{"formula": "Fe₄Co", "sg": "No. 166", "xc": "MACE-MPA-0 (machine-learned potential)", "ΔHf [eV per atom]": -0.02}
{"formula": "MoRu", "sg": "No. 187", "case": "(0001) biaxial strain, ε∥ = +1.6%, ε⊥ = 0", "xc": "PET-MAD-S 1.6 (machine-learned potential)", "lowest optical phonon frequency at Γ (imaginary shown as negative) [cm-1]": 116.8}
{"formula": "TaVSn₂S₆TeSe", "sg": "No. 156", "case": "under biaxial strain of +2.4% in the (0001) plane", "xc": "LDA", "N(E) within ~0.4 eV of EF [states/eV per atom]": 0.448, "DOS spin polarization near EF [%]": 36.68, "largest single-site spin moment (m_max) [Bohr magnetons]": 1.224}
{"formula": "ordered Cd₀.₇₅Hg₀.₂₅Se", "sg": "No. 215", "xc": "PET-MAD-S 1.6 (machine-learned potential)", "volume per atom [Å³/atom]": 29.1}
{"formula": "Al3AsSb2", "sg": "P3m1", "case": "-3% biaxial strain in the (11-20) plane", "xc": "PBE", "calculated lowest direct band-gap energy E_dir [eV]": 0.239}
{"formula": "ordered HgSe₀.₄Te₀.₆", "sg": "No. 5", "case": "under biaxial strain of -1.5% in the (001) plane", "xc": "SevenNet-0 (machine-learned potential)", "E_strain [meV/atom]": 1.455, "average of the two in-plane principal stresses (tension taken as positive) [GPa]": -0.448}
{"formula": "InGa3Te2Se2", "sg": "P3m1", "xc": "PET-OMat-S+D3(BJ) (machine-learned potential)", "lowest optical phonon frequency at Γ (imaginary shown as negative) [cm-1]": 21.28}
{"formula": "Re3MoO12", "sg": "P4/mmm", "xc": "TPSS", "N(E) within ~0.4 eV of EF [states/eV per atom]": 0.191}
{"formula": "ZrS2", "case": "sheet, +1% biaxial strain in its plane", "xc": "HSE06@PBE", "IP [eV]": 7.08}
{"formula": "InB₄N₅", "sg": "No. 160", "xc": "LDA", "N(E) within ~0.2 eV of EF [states/eV per atom]": 0.164}
{"formula": "hexagonal YAlO₃", "xc": "MS2", "remark": "doubtful: it includes the strain energy of another functional's geometry", "relative energy E_rel (reference: R3̄c structure) [meV/atom]": 84.89}
{"formula": "CsRbAuInCl₆", "sg": "No. 216", "xc": "PBEsol", "ΔHf [eV per atom]": -1.31}
{"formula": "zinc-blende BP", "sg": "No. 216", "case": "under biaxial strain of +0.8% in the (001) plane", "xc": "PW91", "calculated band gap [eV]": 1.13, "experimental value": "unstrained BP (F-43m): band gap 2.0 eV (298 K)"}
{"formula": "Ru₂PS₂Br", "sg": "No. 4", "xc": "LDA", "ΔHf [eV per atom]": -0.61}
{"formula": "SrGeCrNbO₆", "sg": "No. 216", "xc": "PBEsol", "largest single-site spin moment (m_max) [Bohr magnetons]": 2.505}
{"formula": "PdPtTe₂", "sg": "No. 164", "xc": "MACE-MPA-0 (machine-learned potential)", "ΔHf [eV per atom]": -0.32}